According to r2SCAN+rVV10, a surface Mo atom (bonded to 10 Mo, and to 2 Cl of the adsorbate; 0.1 Å above the adsorbate-free surface's top heavy atom) beside reacted SiCl2 (split into Si (on Mo) and 2 × Cl (on Mo)) on bare (110)-oriented molybdenum surface (θ = 0.89 nm⁻²) (remark: other products may be lower) has a min. Mo-Mo bond distance of 2.72 Å, a longest Mo–Mo bond length of 3.14 Å, a d_min(Mo_surf–Cl_ads) of 2.59 Å and a length of the longest molybdenum–chlorine bond to the adsorbed species of 2.60 Å.